VZn3Ga3 (R-3m), Al substituting for Zn, 1 in 12 | r²SCAN | substitution energy E_sub 0.09 eV